Calculated properties

DFT-r2SCAN run on HfZrS2Te2, nanosheet finished: work function = 5.1 eV
vdW-DF2 run on Ba2TiRuO6 (Cmmm, #65), Cs dopant on a Ba site (Cs_Ba), 1 of 6 replaced finished: density of states within about 0.4 eV of the Fermi level = 0.421 states/eV per atom, net spin moment of the cell = 0.094 μB, largest spin moment on one atom = 0.032 μB
PBEsol+D3(BJ) run on MgCdZnSe3(0 1 0) (Imm2, #44), film 8.3 angstroms in thickness finished: electron affinity = 4.1 eV
DFT-HSE06 run on Pt5Ni4Cu(1 1 0) (P4/mmm, #123), film 7.6 angstroms in thickness finished: calculated band gap = 0.0 eV